Calculated properties

Crystal & Space group & System & Method & Depth of empty surface states below the conduction band minimum [eV] & Average surface stress (f_xx + f_yy)/2 (positive in tension) [N/m] \\
\hline
AgAuF5 & P-1 & (01-1) surface, ending in F over F and AgAuF & r2SCAN & 0.38 & 0.5 \\
Ba₂AgF₈ (barium silver fluoride) & Immm & (112)-oriented surface, F termination above Ba & r2SCAN & 0.34 & 0.9 \\
Ca₂O(SO₄) & C2/m & (201̄)-oriented surface, 2 O termination above S & r2SCAN & 0.42 & 0.4 \\
MnFeSi2O6 & C2/c & (001) surface, ending in O over O and O & r2SCAN+U & 0.52 & 3.4 \\